Simulation summary

Ga$_{3}$InP$_{2}$As$_{2}$ [#42] by DFT (r2SCAN) -> highest zone-center phonon frequency of the computed cell 354.9 cm^-1, formation energy referenced to the P$\bar{4}$m2 phases of In$_{2}$PAs and Ga$_{2}$PAs 13.79 meV/atom
aluminum indium selenide (Al$_{3}$InSe$_{4}$) [#1] by rVV10 -> highest zone-center phonon frequency of the computed cell 404.2 cm^-1
indium aluminum gallium nitride (In$_{3}$AlGa$_{2}$N$_{6}$) [#157] by DFT (r2SCAN) -> highest zone-center phonon frequency of the computed cell 712.3 cm^-1, formation energy referenced to the P3m1 phases of InGaN$_{2}$ and InAlN$_{2}$ -1.571 meV/atom
Si$_{2}$GeO$_{6}$ [#5] by DFT (PBEsol) -> highest zone-center phonon frequency of the computed cell 1099 cm^-1, formation energy referenced to the P3221 phases of GeO$_{2}$ and SiO$_{2}$ 10.22 meV/atom
rhombohedral scandium fluoride [#167] by DFT (PBEsol) -> highest zone-center phonon frequency of the computed cell 634.8 cm^-1
AcOBr [P4/nmm] by DFT (r2SCAN) -> highest zone-center phonon frequency of the computed cell 478.6 cm^-1
Al$_{2}$BN$_{3}$ [#36] by DFT (PBEsol) -> highest zone-center phonon frequency of the computed cell 910.4 cm^-1, formation energy referenced to the P63mc phases of AlN and BN 151.5 meV/atom
lanthanum yttrium aluminum oxide (LaY$_{3}$Al$_{4}$O$_{12}$) [#229] by MACE-MPA-0+D3(BJ) (machine-learned potential) -> highest zone-center phonon frequency of the computed cell 791.7 cm^-1
Al$_{2}$AsP [#115] by DFT (PBE) -> highest zone-center phonon frequency of the computed cell 403.0 cm^-1
CuAu-ordered AlGaAs2 [P-4m2] by PET-OMAD-S (machine-learned potential) -> highest zone-center phonon frequency of the computed cell 358.2 cm^-1, formation energy referenced to the F$\bar{4}$3m phases of GaAs and AlAs 4.176 meV/atom
MgIn2Sn [Cmmm] by DFT (PBE) -> highest zone-center phonon frequency of the computed cell 161.3 cm^-1
Mg6Zn2Te7Se [Imm2] by PET-OMAD-S (machine-learned potential) -> highest zone-center phonon frequency of the computed cell 283.4 cm^-1
RuTeSe [#198] by DFT (PBEsol) -> highest zone-center phonon frequency of the computed cell 257.8 cm^-1, formation energy referenced to the Pa$\bar{3}$ phases of RuTe$_{2}$ and RuSe$_{2}$ 13.37 meV/atom
SiGe$_{2}$N$_{4}$ [#227] by DFT (PBE) -> highest zone-center phonon frequency of the computed cell 831.2 cm^-1, formation energy referenced to the Fd$\bar{3}$m phases of Ge$_{3}$N$_{4}$ and Si$_{3}$N$_{4}$ 83.45 meV/atom
Tl3AsSeS2 [Cm] by DFT (r2SCAN) -> highest zone-center phonon frequency of the computed cell 349.9 cm^-1
Ba3ZrTiSnO9 [Amm2] by SevenNet-0 (machine-learned potential) -> highest zone-center phonon frequency of the computed cell 722.7 cm^-1